LDA run on monoclinic CdGePAs(010) (space group Cc), 12.4 Å thick layer finished: ionization potential (IP) = 5.37 eV